DFT results

Crystal, Symmetry, Functional, Computed energy gap including spin-orbit interaction [eV], experimental value
KPdI6, "C2/m, #12", r2SCAN+rVV10, 0.00, -
PtAu4Zn5, P4/mmm, r2SCAN, 0.00, -
Ba3CaLa2Te6, "C2/m, #12", HSE06, 0.00, -
MgZrIr4Zn2, "P4/mmm, #123", r2SCAN, 0.00, -
Sr2MgPt3Zn4, "P-4m2, #115", r2SCAN, 0.00, -
La12Ni6Au, "Im-3, #204", r2SCAN, 0.00, -
Pb9TiO11, P4, HSE06, 2.31, -
LaMnAuGe2, "I-4m2, #119", r2SCAN, 0.00, -
CaYbHg2Sn2, "P3m1, #156", r2SCAN, 0.00, -
CsCl-type AuZn, -, r2SCAN, 0.00, "band gap 0 eV (CsCl type, a metal, no gap)"
Co2RhSn3, "Cmmm, #65", r2SCAN, 0.00, -
PdCu4Sb, F-43m, r2SCAN, 0.00, -
HfMnAs, P21/m, r2SCAN, 0.00, -
Ta3O2, "Aem2, #39", HSE06, 0.00, -
TiWN2, P4/mmm, HSE06, 0.00, -
In2BiSe, I41/amd, HSE06, 0.00, -